Calculated properties

the reactant complex of the gas-phase abstraction Ir(EtCp)(CO)2 + OH → Ir(cyclo[C(CH2CH2)CHCHCHCH])(CO)2 + H2O, doublet | ωB97X-D3(BJ) | C–H separation for the bond that undergoes scission in the reaction: 1.10 angstrom | bond order (Mayer) of the C–H bond broken on going from reactants to products: 0.97 | r_O–H (bond formed during the reaction): 2.64 angstrom | Mayer bond order (MBO) of the O–H bond created during the reaction: 0.00
aqueous oxidation of the Si-As bond of SiH2(OH)-AsH2 (a cluster model of arsenic-doped silicon) by H2O2 with HF, 3 further explicit waters, etchant at 1 mol/L, its parts already together, multistep oxidation | PBE0-D3(BJ)/SMD//B3LYP-D4 (remark: this method missed its lab check) | relative Gibbs energy of the pre-reactive complex (25 °C, separated reactants as zero): 11.1 kJ/mol | relative Gibbs energy of the intermediate adduct (25 °C, separated reactants taken as zero): 69.1 kJ/mol | Gibbs free energy of TS2 relative to separated reactants (As–O formation, Si–As cleavage, O–O cleavage and 2 H transfers, 25 °C): 70.2 kJ/mol | free energy of the product complex with respect to the isolated reactants at 25 °C: -368.0 kJ/mol
(-111) facet of monoclinic HfO2 hydroxylated to 2.3 terminal and 2.3 bridging OH sites per nm², band of the bend of OH bonded to two Hf (the 2nd highest in wavenumber of 6 such; one mode per cell) at the reacting site after the step O-H* + TaCl5 → O-TaCl4* + HCl, 1.3 nm² cell | r²SCAN+rVV10 (remark: such values missed their lab check in r2SCAN+rVV10; the product may have lower forms) | harmonic vibrational frequency: 1021 cm^-1 | harmonic frequency of the deuterated isotopologue (D replacing H): 748 cm^-1
cobalt silicide (CoSi) [P213], nitrogen atoms inserted at random interstitial positions, 6.2 per 100 lattice sites, begun with parallel moments | DFT (PBEsol) | r.m.s. atomic displacement √⟨u²⟩ relative to the lattice sites: 0.18 angstrom | largest principal lattice strain in any cell vs. the perfect crystal at the same volume (±2 points): 1.1 % | mean coordination number (CN) of an interstitial with Si atoms: 2.1 | mean coordination number (CN) of an interstitial with Co atoms: 2.5
a-La2Si2O7, reaction Si-O + HF → Si-F + H-O of one molecule with one Si-O bond, at one 1.66 Å bond picked as typical, with the attacked Si bonded to 4 O, and the leaving O to 2 Si at an angle of 118° to the bond, in the product | r²SCAN+rVV10 (remark: a learned potential made the glass; other bonds change too; the attacked bond doesn't fully break) | Bader effective charge of the Si being attacked: 3.23 e | net Bader charge on the departing O: -1.56 e | Bader effective charge of the F atom originating from the molecule: -0.87 e | Bader charge on the transferred H atom: 0.68 e
a-InGaZnO (In:Ga:Zn = 4:1:1), In atom (neighbours O at 2.12, 2.15, 2.18, 2.21 and 2.22 Å; H at 1.80 Å; nearest metal In at 3.00 Å; 1.8 Å from the defect) at an O vacancy with one H 4.0 Å away (charge -1; as H on metal; the missing O was bonded to 4 In; the metals nearest to the vacant site are In at 1.7 Å, In at 1.9 Å, In at 2.0 Å, Zn at 3.7 Å and Ga at 3.8 Å) | HSE06 on r²SCAN geometries (remark: such values missed their lab check, which had only other elements; a learned potential made the glass; metals trap two of the electrons, and in HSE06 such forms are almost never as stable as charge +1) | C_Q(¹¹⁵In): -167 MHz | quadrupolar asymmetry: 0.23
the gas-phase ligand exchange HfI4 + TiCl4 → HfClI3 + TiCl3I | PBE0-D3(BJ)//ωB97X-D3(BJ) (remark: not checked against measurements) | ΔH of reaction at 298 K: -4.7 kJ/mol
Ni occupying an Al site at the coincidence-site-lattice Σ7 (321)[-111] symmetric tilt boundary in CsCl-type RuAl, substituting for Al 1.3 Å from the boundary plane, one solute atom per 1.00 nm² | r2SCAN meta-GGA (remark: not checked against measurements) | energy change on moving the solute from a substitutional site in bulk RuAl to the segregation site: -0.22 eV
interstitial O near the interface of amorphous Al2O3 on amorphous InGa3Zn2O8, 6.9 Å into the amorphous InGa3Zn2O8 from interface 2, bonded to 2 O at charge +2, bonded to 1 Ga + 2 In at charge -2 | HSE06 hybrid DFT (remark: one site in one model; this method missed its lab check) | isotropic 17O hyperfine parameter at the most spin-polarized atom in charge state +1: -50.6 MHz
CO2 on hydroxylated β-Ga2O3(010) (5.8 terminal and 5.8 bridging OH per nm²), coverage 0.73 per nm², intact | rev-vdW-DF2//r²SCAN+rVV10 (remark: not checked against measurements) | adsorption energy, defined as E(adsorbate/surface) − E(surface) − E(free adsorbate): -0.28 eV
the gas-phase silylation CoCl2 + SiHCl3 → Co(SiCl3)Cl + HCl | r²SCAN-D4//ωB97X-D3(BJ) (remark: not checked against measurements; the saddle lies below the separated products) | activation enthalpy ΔH‡ at 298 K (quartet pathway, relative to isolated reactants): 96.0 kJ/mol
polar orthorhombic (Pca21) Hf0.5Zr0.5O2 with Er on 6.25% of the cation sites and compensating vacancies on 1.56% of the O sites, (111) film at +2% biaxial strain, one quasi-random Hf15Zr15Er2O63 cell, uniform polarization reversal with oxygen crossing the cation planes, through Pbcm | r²SCAN+rVV10 (remark: not checked against measurements) | transition-state energy for polarization switching, relative to the initial polar state: 160.7 meV per formula unit | ΔE(reversed − initial), same dopant site occupancy: -2.8 meV per formula unit | P_s along c (ΔP/2): 69.8 μC cm⁻² | spontaneous polarization along the film normal: 39.7 μC cm⁻²